DFT results

Calculations on an O atom (bonded to 1 In, 1 Ga and 1 Zn at 1.81 to 2.02 Å) in amorphous In-Ga-Zn oxide (In:Ga:Zn = 1:1:2) (defect-free, quenched sample 8) with r2SCAN with semicore states (remark: such values missed their lab check; a learned potential made the glass) yield a ¹⁷O quadrupolar coupling constant C_Q of 5.34 MHz.